formula; space group; theory; remark; average electron effective mass [m₀]
Cr2Cl5; C2/c; PBE; doubtful: the gap is so narrow that the bands may be inverted; 1.48